First-principles data

gas-phase oxidative addition NbHCp2 + SiH2Cl2 → NbH(SiH2Cl)Cp2Cl | ωB97X-D3(BJ) | Hirshfeld charge on the Nb in the first reactant 0.39 e | Si-Cl distance (reacting bond in the second reactant) 2.04 Å | Si-Cl Mayer bond order (reacting bond in the second reactant) 1.18 | Hirshfeld charge on the Si in the second reactant 0.35 e